We ran SOGGA on orthorhombic cadmium zirconate (CdZrO3) [Pnma, #62] and found that its frequency of the lowest Γ-point optical mode (negative values denote imaginary frequencies) is -33.60 cm-1. When trigonal In2TiF6 [P-3m1, #164] (uniaxial strain ∥ [1-100]: +2.4%, transverse dimensions constant) is calculated with HSE06+BSE, the E_b^exc of the direct-exciton ground state is 0.866 eV, the E_opt (first bright exciton) is 2.803 eV and the refractive index at λ = 589 nm from the Bethe–Salpeter equation is 2.234. We ran DFT-r2SCAN on tetragonal K2GaH5 [P4/mmm, #123] and found that its bulk modulus K is 22 GPa. When CdMg2ZnS4 [P3m1] is calculated with DFT-r2SCAN, the bulk modulus K is 63 GPa.